Crystal  Symmetry  Case  Functional  Remark  Result
BaMgAu2Zn2  No. 164  -  PBEsol  -  mean density of states in a window of roughly ±0.2 eV centred on E_F 0.495 states/eV per atom; G_H 23.93 GPa; Hill-averaged Young's modulus 63.73 GPa; elastic modulus C11 120.8 GPa; elastic modulus C12 58.38 GPa; elastic modulus C13 36.71 GPa
Au2Al  No. 225  (110) face, 17.0 Å thick layer  optPBE-vdW  -  mean density of states in a window of roughly ±0.2 eV centred on E_F 0.351 states/eV per atom
La2AgGa2  No. 127  (100) face, 10.6 Å thick layer  r2SCAN  -  mean density of states in a window of roughly ±0.2 eV centred on E_F 0.872 states/eV per atom
Hf3Zn2  No. 123  -  optPBE-vdW  -  mean density of states in a window of roughly ±0.2 eV centred on E_F 0.611 states/eV per atom
Ce2O2S  P-3m1  -  r²SCAN+D3(BJ)  -  mean density of states in a window of roughly ±0.2 eV centred on E_F 1.015 states/eV per atom; largest local magnetic moment (spin contribution) 0.890 μB
SrAu2Ga  No. 194  -  PBEsol  -  mean density of states in a window of roughly ±0.2 eV centred on E_F 0.468 states/eV per atom; G_H 26.00 GPa; Hill-averaged Young's modulus 68.12 GPa; elastic modulus C11 122.5 GPa; elastic modulus C12 67.13 GPa; elastic modulus C13 36.22 GPa
Zr2Co2Sn  Cmmm  (100) surface, 7.7 Å film  r2SCAN  -  mean density of states in a window of roughly ±0.2 eV centred on E_F 0.718 states/eV per atom
Be2Hf  No. 191  (11-20) face, 15.1 Å thick layer  r2SCAN  -  mean density of states in a window of roughly ±0.2 eV centred on E_F 0.742 states/eV per atom
HfRh2Al5  No. 139  (100) face, 6.1 Å thick layer  r2SCAN  -  mean density of states in a window of roughly ±0.2 eV centred on E_F 0.631 states/eV per atom
TaNb2Mo3  No. 123  (101) face, 6.1 Å thick layer  PBEsol  -  mean density of states in a window of roughly ±0.2 eV centred on E_F 0.938 states/eV per atom
V3N2  No. 167  -  HSE06  -  mean density of states in a window of roughly ±0.2 eV centred on E_F 0.491 states/eV per atom
Ba3O  No. 67  (110) face, 12.0 Å thick layer  HSE06  -  mean density of states in a window of roughly ±0.2 eV centred on E_F 0.848 states/eV per atom
Ta4Mo3  R-3m  (0001) surface, 6.5 Å film  HSE06  doubtful  mean density of states in a window of roughly ±0.2 eV centred on E_F 0.948 states/eV per atom
Co3Cu  No. 123  -  OFR2  -  mean density of states in a window of roughly ±0.2 eV centred on E_F 0.857 states/eV per atom; mean Fermi speed 3.276 10⁵ m/s; spin polarization ratio near the Fermi energy -67.82 %; largest local magnetic moment (spin contribution) 1.714 μB
V2CuGa  No. 11  (010) face, 7.8 Å thick layer  PBEsol  -  mean density of states in a window of roughly ±0.2 eV centred on E_F 0.769 states/eV per atom
SrPd2Al  No. 59  (010) face, 13.7 Å thick layer  HSE06  doubtful  mean density of states in a window of roughly ±0.2 eV centred on E_F 0.253 states/eV per atom
Ti6MoCo5  No. 65  (010) face, 12.5 Å thick layer  r2SCAN  -  mean density of states in a window of roughly ±0.2 eV centred on E_F 0.698 states/eV per atom
NiCu5Al6  No. 65  (010) face, 6.2 Å thick layer  PBEsol  -  mean density of states in a window of roughly ±0.2 eV centred on E_F 0.284 states/eV per atom
Zn2In3  No. 127  (100) face, 3.6 Å thick layer  r²SCAN+SOC  doubtful  mean density of states in a window of roughly ±0.2 eV centred on E_F 0.652 states/eV per atom
La2Rh2Pd  No. 71  (100) face, 9.1 Å thick layer  PBEsol  -  mean density of states in a window of roughly ±0.2 eV centred on E_F 0.686 states/eV per atom
MoAl  No. 227  -  LDA  -  mean density of states in a window of roughly ±0.2 eV centred on E_F 0.277 states/eV per atom
Hf3TaNb2C6  C2/m  (010) surface, 14.4 Å film  HSE06  -  mean density of states in a window of roughly ±0.2 eV centred on E_F 0.216 states/eV per atom
NiCu2Si  No. 119  (100) face, 5.4 Å thick layer  PBEsol  doubtful  mean density of states in a window of roughly ±0.2 eV centred on E_F 0.520 states/eV per atom
NbNiSn  No. 216  (110) face, 12.6 Å thick layer  LDA  -  mean density of states in a window of roughly ±0.2 eV centred on E_F 0.664 states/eV per atom
V4Cr3  No. 8  (010) face, 4.3 Å thick layer  HSE06  -  mean density of states in a window of roughly ±0.2 eV centred on E_F 0.658 states/eV per atom
Ti2V2Ir  No. 139  (110) face, 6.4 Å thick layer  r2SCAN  -  mean density of states in a window of roughly ±0.2 eV centred on E_F 1.112 states/eV per atom
Nb2W2Mo  No. 42  (010) face, 4.5 Å thick layer  HISS  -  mean density of states in a window of roughly ±0.2 eV centred on E_F 0.767 states/eV per atom
V2Ru  P-3m1  (10-10) surface, 10.7 Å film  r2SCAN  -  mean density of states in a window of roughly ±0.2 eV centred on E_F 0.927 states/eV per atom
Rh2Pt  I4/mmm  (101) surface, 10.5 Å film  PBEsol+SOC  -  mean density of states in a window of roughly ±0.2 eV centred on E_F 1.590 states/eV per atom
Au4Al3  No. 139  -  r2SCAN  -  mean density of states in a window of roughly ±0.2 eV centred on E_F 0.124 states/eV per atom
IrPd2Sn4  No. 166  (11-20) face, 10.5 Å thick layer  r2SCAN  -  mean density of states in a window of roughly ±0.2 eV centred on E_F 0.431 states/eV per atom
CaAg2Ga2  No. 129  (100) face, 8.6 Å thick layer  WC  doubtful  mean density of states in a window of roughly ±0.2 eV centred on E_F 0.521 states/eV per atom